Simulation summary

RuSnNa2O6 [P2_1/c] by r²SCAN -> magnetic moment per atom 0.20 μB/atom